First-principles data

[r2SCAN+rVV10] Mg4SnTe2Se3 (Cm) (remark: doubtful: it includes the strain energy of another functional's geometry): energy of mixing from Mg4SnTe5 and Mg4SnSe5 in the Imm2 structure = -6.138 meV/atom